Simulation summary

Formula	System	Functional	Remark	Result
a-GaZnO (Ga:Zn = 5:1)	Ga atom (neighbours O at 1.87, 1.95, 2.00 and 2.02 Å; H at 1.69 Å; nearest metal Ga at 2.99 Å; 1.69 Å from the defect) at an O vacancy holding two H (charge 0; as two H on metals; the missing O was bonded to 2 Ga and 1 Zn; nearest metals Ga at 1.7 Å, Ga at 1.9 Å, Zn at 2.0 Å, Ga at 3.0 Å and Ga at 3.2 Å)	r2SCAN	such values missed their lab check; a learned potential made the glass	C_Q(⁷¹Ga) 17.7 MHz; EFG asymmetry parameter η 0.71
a-In–Ga–Zn–O with cation ratio In:Ga:Zn = 1:2:1	Ga atom (bonded to 4 O at 1.81 to 1.88 Å) (the 3rd highest in coupling of 3 such), no defects, quench #6	r2SCAN	such values missed their lab check; a learned potential made the glass; the sign means little, as η is near 1	C_Q(⁷¹Ga) -16.8 MHz; EFG asymmetry parameter η 0.98
a-In–Ga–Zn–O with cation ratio In:Ga:Zn = 1:4:1	Ga atom (bonded to 5 O; 3.94 Å from the defect) at an O vacancy (charge 0; the missing O was bonded to 1 In, 1 Ga and 2 Zn; nearest metals Zn at 1.7 Å, In at 1.7 Å, Zn at 1.8 Å, Ga at 2.4 Å and Ga at 3.6 Å)	r2SCAN	such values missed their lab check; a learned potential made the glass	C_Q(⁷¹Ga) 15.9 MHz; EFG asymmetry parameter η 0.69
amorphous In-Ga-Zn oxide (In:Ga:Zn = 2:3:1)	Ga atom (bonded to 4 O at 1.84 to 1.87 Å) (the lower in coupling of 2 such), defect-free, quenched sample 5	r2SCAN	such values missed their lab check; a learned potential made the glass	C_Q(⁷¹Ga) -12.4 MHz; EFG asymmetry parameter η 0.34
a-In–Ga–Zn–O with cation ratio In:Ga:Zn = 3:2:1	Ga atom (bonded to 5 O; 3.93 Å from the defect) at an O vacancy holding one H (charge +1; as H on metal; the missing O was bonded to 2 In and 2 Ga; nearest metals Ga at 1.8 Å, Ga at 2.1 Å, In at 2.5 Å, In at 2.6 Å and In at 3.6 Å)	r2SCAN	such values missed their lab check; a learned potential made the glass	C_Q(⁷¹Ga) -6.5 MHz; EFG asymmetry parameter η 0.19
a-GaZnO (Ga:Zn = 2:1)	Ga atom (bonded to 5 O at 1.84 to 2.02 Å), no defects, quench #7	r2SCAN	such values missed their lab check; a learned potential made the glass	C_Q(⁷¹Ga) -17.4 MHz; EFG asymmetry parameter η 0.55
amorphous Ga2O3	Ga atom (bonded to 4 O at 1.82 to 1.89 Å), no defects, quench #5	r2SCAN	such values missed their lab check; a learned potential made the glass	C_Q(⁷¹Ga) 18.7 MHz; EFG asymmetry parameter η 0.26
amorphous In-Ga oxide (In:Ga = 1:5)	Ga atom (bonded to 4 O; 3.86 Å from the defect) at interstitial H (charge -1; as H on metal; nearest metals Ga at 1.6 Å, In at 2.1 Å, Ga at 3.0 Å, Ga at 3.0 Å and Ga at 3.3 Å)	LAK on r²SCAN geometries	such values missed their lab check; a learned potential made the glass; usually not the lowest form at this charge	C_Q(⁷¹Ga) 10.2 MHz